Simulation summary

r²SCAN+rVV10 run on Y3Sb2Se [Immm] finished: distance between the nearest yttrium and selenium atoms = 2.98 Å, distance between the nearest yttrium and antimony atoms = 3.03 Å